First-principles data

According to MACE-MPA-0+D3(BJ) (machine-learned potential), CClSb [I4mm] (remark: without LO-TO splitting) has a highest phonon wavenumber at q = 0 (without LO–TO splitting) of 1124 cm-1.
According to PBEsol, Ba3La6CoIr2 [P-31m] (remark: without LO-TO splitting) has a highest phonon wavenumber at q = 0 (without LO–TO splitting) of 143 cm-1.
At the SevenNet-l3i5 (machine-learned potential) level, CrNi12Sn3 [P4/mmm] (remark: without LO-TO splitting) shows a highest phonon wavenumber at q = 0 (without LO–TO splitting) of 278 cm-1.
According to MACE-MPA-0+D3(BJ) (machine-learned potential), monoclinic LaAuS2 [Pc] (remark: without LO-TO splitting) has a highest phonon wavenumber at q = 0 (without LO–TO splitting) of 371 cm-1.